Computed values

With PET-OMAD-S (machine-learned potential), we obtain for MgWO4 in Cmcm a G_VRH of 39.81 GPa, a modulus of elasticity (Hill average) of 97.00 GPa, a polycrystalline Poisson's ratio ν (Hill average) of 0.218, a longitudinal acoustic velocity (polycrystalline average) of 4.407 km s⁻¹, a S-wave velocity of the polycrystalline material of 2.646 km s⁻¹ and an elastic-constant Debye temperature TD of 368.3 K. Calculations on indium gallium nitride (In5GaN6) in No. 21 with PET-MAD-S 1.6 (machine-learned potential) yield a G_VRH of 60.74 GPa, a modulus of elasticity (Hill average) of 160.0 GPa, a polycrystalline Poisson's ratio ν (Hill average) of 0.317, an empirical-model Hv of 9.171 GPa, a longitudinal acoustic velocity (polycrystalline average) of 5.775 km s⁻¹ and a S-wave velocity of the polycrystalline material of 2.988 km s⁻¹. With DFT-PBEsol, we obtain for MgSn5Te6 in C2/m a G_VRH of 26.92 GPa, a modulus of elasticity (Hill average) of 67.81 GPa, a polycrystalline Poisson's ratio ν (Hill average) of 0.260, a longitudinal acoustic velocity (polycrystalline average) of 3.624 km s⁻¹, a S-wave velocity of the polycrystalline material of 2.065 km s⁻¹ and an elastic-constant Debye temperature TD of 219.1 K. With PET-OMat-S (machine-learned potential), we obtain for lanthanum cobalt germanide (La2Co3Ge) in No. 166 a G_VRH of 26.01 GPa, a modulus of elasticity (Hill average) of 71.63 GPa, an elastic modulus C11 of 154.7 GPa, an elastic modulus C12 of 56.96 GPa, an elastic modulus C13 of 71.90 GPa and an elastic modulus C33 of 167.4 GPa. Calculations on YMgRh2Ge2 in P-3m1 with PET-OMat-S (machine-learned potential) yield a G_VRH of 55.19 GPa, a modulus of elasticity (Hill average) of 141.5 GPa, an elastic modulus C11 of 209.6 GPa, an elastic modulus C12 of 86.03 GPa, an elastic modulus C13 of 58.18 GPa and an elastic modulus C33 of 163.8 GPa. Calculations on Mg2Hg3S4Te in R3m with MACE-MPA-0 (machine-learned potential) yield a G_VRH of 15.29 GPa, a modulus of elasticity (Hill average) of 41.03 GPa, an elastic modulus C11 of 66.72 GPa, an elastic modulus C12 of 35.91 GPa, an elastic modulus C13 of 27.76 GPa and an elastic modulus C33 of 73.36 GPa. With MACE-MPA-0 (machine-learned potential), we obtain for MgAuAgIn intermetallic in No. 216 a G_VRH of 12.39 GPa, a modulus of elasticity (Hill average) of 35.08 GPa, an elastic modulus C11 of 72.65 GPa, an elastic modulus C12 of 68.40 GPa, an elastic modulus C44 of 31.82 GPa and a polycrystalline Poisson's ratio ν (Hill average) of 0.416. With PET-MAD-S 1.6 (machine-learned potential), we obtain for MgZn4Se5 in I-4m2 a G_VRH of 26.74 GPa, a modulus of elasticity (Hill average) of 69.52 GPa, an elastic modulus C11 of 100.8 GPa, an elastic modulus C12 of 25.33 GPa, an elastic modulus C13 of 46.56 GPa and an elastic modulus C33 of 82.44 GPa. Calculations on lithium yttrium lutetium sulfide (Li2YLuS4) in No. 119 with PET-MAD-S 1.6+D3(BJ) (machine-learned potential) yield a G_VRH of 42.10 GPa, a modulus of elasticity (Hill average) of 101.8 GPa, a highest Γ-point phonon frequency of the simulation cell of 312.2 cm^-1, a mixing energy relative to LiLuS2 and LiYS2 in the I41/amd structure of 4.587 meV per atom, a polycrystalline Poisson's ratio ν (Hill average) of 0.209 and a longitudinal acoustic velocity (polycrystalline average) of 5.161 km s⁻¹. Calculations on Ti2Co3Al intermetallic in No. 166 with PET-OMat-S (machine-learned potential) yield a G_VRH of 84.17 GPa, a modulus of elasticity (Hill average) of 217.0 GPa, an elastic modulus C11 of 313.1 GPa, an elastic modulus C12 of 88.75 GPa, an elastic modulus C13 of 114.4 GPa and an elastic modulus C33 of 279.6 GPa. With DFT-PBEsol, we obtain for CoHgC4N4Se3S in No. 1 a G_VRH of 3.43 GPa, a modulus of elasticity (Hill average) of 8.87 GPa, a largest on-site spin moment of 2.252 μB, a polycrystalline Poisson's ratio ν (Hill average) of 0.295, a longitudinal acoustic velocity (polycrystalline average) of 1.834 km s⁻¹ and a S-wave velocity of the polycrystalline material of 0.989 km s⁻¹. Calculations on lanthanum indium fluoride (LaInF6) in No. 225 with vdW-DF3-opt1 yield a G_VRH of 25.48 GPa, a modulus of elasticity (Hill average) of 68.63 GPa, an elastic modulus C11 of 189.5 GPa, an elastic modulus C12 of 17.15 GPa and an elastic modulus C44 of 7.59 GPa. Calculations on hafnium platinum nickel germanide (Hf2PtNiGe2) in No. 115 with PET-OMat-S (machine-learned potential) yield a G_VRH of 69.33 GPa, a modulus of elasticity (Hill average) of 179.2 GPa, an elastic modulus C11 of 237.1 GPa, an elastic modulus C12 of 81.96 GPa, an elastic modulus C13 of 107.7 GPa and an elastic modulus C33 of 225.5 GPa. Calculations on Ca4MgAg intermetallic in No. 123 with MACE-MPA-0 (machine-learned potential) yield a G_VRH of 12.92 GPa, a modulus of elasticity (Hill average) of 32.41 GPa, an elastic modulus C11 of 40.41 GPa, an elastic modulus C12 of 9.84 GPa, an elastic modulus C13 of 17.19 GPa and an elastic modulus C33 of 28.85 GPa. Calculations on Ti2CoIr3 in R-3m with SevenNet-0 (machine-learned potential) yield a G_VRH of 64.20 GPa, a modulus of elasticity (Hill average) of 176.7 GPa, an elastic modulus C11 of 321.6 GPa, an elastic modulus C12 of 185.3 GPa, an elastic modulus C13 of 186.0 GPa and an elastic modulus C33 of 398.8 GPa. Calculations on CuRh2Zn in I-4m2 with SevenNet-0 (machine-learned potential) yield a G_VRH of 43.64 GPa, a modulus of elasticity (Hill average) of 122.2 GPa, an elastic modulus C11 of 224.2 GPa, an elastic modulus C12 of 187.3 GPa, an elastic modulus C13 of 193.1 GPa and an elastic modulus C33 of 248.3 GPa. With DFT-r2SCAN, we obtain for Ti4Pt4SiGe3 in No. 215 a G_VRH of 69.64 GPa, a modulus of elasticity (Hill average) of 183.9 GPa, a highest Γ-point phonon frequency of the simulation cell of 342.8 cm^-1, a mixing energy relative to TiPtGe and TiPtSi in the F-43m structure of -1.151 meV per atom, a polycrystalline Poisson's ratio ν (Hill average) of 0.320 and a longitudinal acoustic velocity (polycrystalline average) of 5.213 km s⁻¹. Calculations on nickel diphosphide in No. 58 with PET-OMAD-S (machine-learned potential) yield a G_VRH of 70.22 GPa, a modulus of elasticity (Hill average) of 180.1 GPa, a polycrystalline Poisson's ratio ν (Hill average) of 0.283, a longitudinal acoustic velocity (polycrystalline average) of 6.844 km s⁻¹, a S-wave velocity of the polycrystalline material of 3.766 km s⁻¹ and an elastic-constant Debye temperature TD of 525.0 K. Calculations on ReAlSn in I4mm with DFT-PBEsol yield a G_VRH of 125.0 GPa, a modulus of elasticity (Hill average) of 304.2 GPa, an elastic modulus C11 of 307.3 GPa, an elastic modulus C12 of 116.0 GPa and an elastic modulus C13 of 114.5 GPa. With PET-OMAD-S (machine-learned potential), we obtain for NbMo7 in Cmmm a G_VRH of 86.98 GPa, a modulus of elasticity (Hill average) of 233.4 GPa, a polycrystalline Poisson's ratio ν (Hill average) of 0.342, a longitudinal acoustic velocity (polycrystalline average) of 5.960 km s⁻¹, a S-wave velocity of the polycrystalline material of 2.921 km s⁻¹ and an elastic-constant Debye temperature TD of 391.1 K. Calculations on Ti2WC2Si in No. 187 with PET-MAD-S 1.6 (machine-learned potential) yield a G_VRH of 109.6 GPa, a modulus of elasticity (Hill average) of 278.3 GPa, an elastic modulus C11 of 313.3 GPa, an elastic modulus C12 of 117.8 GPa, an elastic modulus C13 of 161.2 GPa and an elastic modulus C33 of 307.1 GPa. Calculations on potassium gold copper selenide (K2AuCuSe2) in No. 12 with SevenNet-0 (machine-learned potential) yield a G_VRH of 5.23 GPa, a modulus of elasticity (Hill average) of 13.87 GPa, a polycrystalline Poisson's ratio ν (Hill average) of 0.325, a longitudinal acoustic velocity (polycrystalline average) of 2.192 km s⁻¹, a S-wave velocity of the polycrystalline material of 1.116 km s⁻¹ and an elastic-constant Debye temperature TD of 116.4 K. Calculations on scandium indium sulfide (ScInS2) in No. 194 with MACE-MPA-0 (machine-learned potential) yield a G_VRH of 23.07 GPa, a modulus of elasticity (Hill average) of 57.42 GPa, an elastic modulus C11 of 71.88 GPa, an elastic modulus C12 of 22.02 GPa, an elastic modulus C13 of 17.98 GPa and an elastic modulus C33 of 77.71 GPa. With PET-OMAD-S (machine-learned potential), we obtain for zirconium titanium lead antimonide (Zr2Ti2PbSb) in No. 107 a G_VRH of 37.55 GPa, a modulus of elasticity (Hill average) of 101.0 GPa, an elastic modulus C11 of 128.8 GPa, an elastic modulus C12 of 100.5 GPa, an elastic modulus C13 of 88.75 GPa and an elastic modulus C33 of 172.9 GPa.